DFT results

hexagonal TaSi₂ (P6₂22), off-stoichiometric, +0.2 at.% Si by r2SCAN + transition-state theory with r2SCAN vibrations (remark: this method missed its lab check on diffusion in compounds; a lower path may exist) => activation energy for net-transport (non-tracer) diffusion of whole formula units in the basal plane at 300 °C 4.99 eV, log10[Df.u. (cm² s⁻¹)] for net mass transport, not tracer diffusion, at 100 °C, ⊥ c -70.9, log10[Df.u. (cm² s⁻¹)] for net mass transport, not tracer diffusion, at 300 °C, ⊥ c -47.5, log10[Df.u. (cm² s⁻¹)] for net mass transport, not tracer diffusion, at 400 °C, ⊥ c -40.9, D0,⟂c(formula unit), net transport, not tracer 0.0003 cm²/s, activation volume of the effective mass-transport diffusion coefficient of complete formula units, non-tracer, ⊥ c -0.11 atomic volumes
Al3Zr (I4/mmm), stoichiometric crystal, D023 structure by PBEsol + transition-state theory with r2SCAN vibrations (remark: the same calculation in r2SCAN missed its lab check on diffusion in compounds; may not be converged with the cell's size; a lower path may exist) => activation energy for net-transport (non-tracer) diffusion of whole formula units along the c axis at 300 °C 5.34 eV, log10 of the mass-transport (not tracer) diffusion coefficient of whole formula units in cm²/s at 100 °C along the c axis -70.9, log10 of the mass-transport (not tracer) diffusion coefficient of whole formula units in cm²/s at 300 °C along the c axis -45.8, log10 of the mass-transport (not tracer) diffusion coefficient of whole formula units in cm²/s at 400 °C along the c axis -38.8
orthorhombic IrSi (Pnma), no deviation from stoichiometry by PBEsol + transition-state theory with r2SCAN vibrations (remark: the same calculation in r2SCAN missed its lab check on diffusion in compounds; the perfect crystal would probably distort at 0 K; a lower path may exist; the crystal distorts easily, so it may depend on the cell; may not be converged with the cell's size) => activation energy for net-transport (non-tracer) diffusion of whole formula units along the a axis at 300 °C 4.03 eV, base-10 logarithm of the formula-unit diffusion coefficient for net, non-tracer transport parallel to a, in cm²/s, at 100 °C -56.8, base-10 logarithm of the formula-unit diffusion coefficient for net, non-tracer transport parallel to a, in cm²/s, at 300 °C -37.8, base-10 logarithm of the formula-unit diffusion coefficient for net, non-tracer transport parallel to a, in cm²/s, at 400 °C -32.5
cubic Ni₃Si (Pm3̄m), no deviation from stoichiometry by RPBE + transition-state theory with r2SCAN vibrations (remark: the same calculation in r2SCAN missed its lab check on diffusion in compounds; uses lower magnetic states in which it wasn't relaxed) => Ea of the formula-unit net-transport diffusivity (not tracer) at 300 °C 3.19 eV, log10 D of whole formula units (D in cm²/s, net transport, not tracer) at 100 °C -42.1, log10 D of whole formula units (D in cm²/s, net transport, not tracer) at 300 °C -27.0, log10 D of whole formula units (D in cm²/s, net transport, not tracer) at 400 °C -22.8
tetragonal Re₂Al (I4/mmm), off-stoichiometric, +0.2 at.% Re by RPBE + transition-state theory with r2SCAN vibrations (remark: the same calculation in r2SCAN missed its lab check on diffusion in compounds; the path's top is no true saddle, so the barrier is a little low; a lower path may exist) => activation energy for net-transport (non-tracer) diffusion of whole formula units along the c axis at 300 °C 6.37 eV, log10 of the mass-transport (not tracer) diffusion coefficient of whole formula units in cm²/s at 100 °C along the c axis -84.0, log10 of the mass-transport (not tracer) diffusion coefficient of whole formula units in cm²/s at 300 °C along the c axis -54.0, log10 of the mass-transport (not tracer) diffusion coefficient of whole formula units in cm²/s at 400 °C along the c axis -45.7
RhSi (P213), 0.2 at.% excess Si by RPBE + transition-state theory with r2SCAN vibrations (remark: the same calculation in r2SCAN missed its lab check on diffusion in compounds; a lower path may exist) => Ea of the formula-unit net-transport diffusivity (not tracer) at 300 °C 2.55 eV, log10 D of whole formula units (D in cm²/s, net transport, not tracer) at 100 °C -36.4, log10 D of whole formula units (D in cm²/s, net transport, not tracer) at 300 °C -24.4, log10 D of whole formula units (D in cm²/s, net transport, not tracer) at 400 °C -21.0
orthorhombic Ni₂Si (Pnma), off-stoichiometric, +0.2 at.% Si by PBEsol + transition-state theory with r2SCAN vibrations (remark: the same calculation in r2SCAN missed its lab check on diffusion in compounds; a lower path may exist) => activation energy for net-transport (non-tracer) diffusion of whole formula units along the a axis at 300 °C 1.47 eV, base-10 logarithm of the formula-unit diffusion coefficient for net, non-tracer transport parallel to a, in cm²/s, at 100 °C -24.5, base-10 logarithm of the formula-unit diffusion coefficient for net, non-tracer transport parallel to a, in cm²/s, at 300 °C -17.3, base-10 logarithm of the formula-unit diffusion coefficient for net, non-tracer transport parallel to a, in cm²/s, at 400 °C -15.5
orthorhombic ScSi (Cmcm), no deviation from stoichiometry by PBEsol + transition-state theory with r2SCAN vibrations (remark: the same calculation in r2SCAN missed its lab check on diffusion in compounds; a lower path may exist) => activation energy for net-transport (non-tracer) diffusion of whole formula units along the c axis at 300 °C 4.51 eV, log10 of the mass-transport (not tracer) diffusion coefficient of whole formula units in cm²/s at 100 °C along the c axis -61.0, log10 of the mass-transport (not tracer) diffusion coefficient of whole formula units in cm²/s at 300 °C along the c axis -39.7, log10 of the mass-transport (not tracer) diffusion coefficient of whole formula units in cm²/s at 400 °C along the c axis -33.8
hexagonal NbSi₂ (P6₂22), off-stoichiometric, +0.2 at.% Nb by r2SCAN + transition-state theory with r2SCAN vibrations (remark: this method missed its lab check on diffusion in compounds; a lower path may exist) => activation energy for net-transport (non-tracer) diffusion of whole formula units in the basal plane at 300 °C 2.32 eV, log10[Df.u. (cm² s⁻¹)] for net mass transport, not tracer diffusion, at 100 °C, ⊥ c -35.4, log10[Df.u. (cm² s⁻¹)] for net mass transport, not tracer diffusion, at 300 °C, ⊥ c -24.4, log10[Df.u. (cm² s⁻¹)] for net mass transport, not tracer diffusion, at 400 °C, ⊥ c -21.4, D0,⟂c(formula unit), net transport, not tracer 0.0001 cm²/s, activation volume of the effective mass-transport diffusion coefficient of complete formula units, non-tracer, ⊥ c 0.23 atomic volumes
orthorhombic TiSi (Pnma), off-stoichiometric, +0.2 at.% Ti by PBEsol + transition-state theory with r2SCAN vibrations (remark: the same calculation in r2SCAN missed its lab check on diffusion in compounds; leaves out a mechanism that could be faster; a lower path may exist) => activation energy for net-transport (non-tracer) diffusion of whole formula units along the a axis at 300 °C 3.56 eV, base-10 logarithm of the formula-unit diffusion coefficient for net, non-tracer transport parallel to a, in cm²/s, at 100 °C -50.2, base-10 logarithm of the formula-unit diffusion coefficient for net, non-tracer transport parallel to a, in cm²/s, at 300 °C -33.4, base-10 logarithm of the formula-unit diffusion coefficient for net, non-tracer transport parallel to a, in cm²/s, at 400 °C -28.8
Ta2Si (I4/mcm), 0.2 at.% excess Ta by RPBE + transition-state theory with r2SCAN vibrations (remark: the same calculation in r2SCAN missed its lab check on diffusion in compounds; a lower path may exist) => activation energy for net-transport (non-tracer) diffusion of whole formula units in the basal plane at 300 °C 5.93 eV, log10[Df.u. (cm² s⁻¹)] for net mass transport, not tracer diffusion, at 100 °C, ⊥ c -80.6, log10[Df.u. (cm² s⁻¹)] for net mass transport, not tracer diffusion, at 300 °C, ⊥ c -52.6, log10[Df.u. (cm² s⁻¹)] for net mass transport, not tracer diffusion, at 400 °C, ⊥ c -44.9
Al3Ni (Pnma), 0.2 at.% excess Al by PBEsol + transition-state theory with r2SCAN vibrations (remark: the same calculation in r2SCAN missed its lab check on diffusion in compounds; leaves out a mechanism that could be faster; a lower path may exist) => Arrhenius activation energy of the b-axis mass-transport diffusion coefficient of complete formula units (not a tracer coefficient) at 300 °C 2.27 eV, log10 Db of whole formula units (Db in cm²/s, net transport along b, not tracer) at 100 °C -32.7, log10 Db of whole formula units (Db in cm²/s, net transport along b, not tracer) at 300 °C -22.0, log10 Db of whole formula units (Db in cm²/s, net transport along b, not tracer) at 400 °C -19.0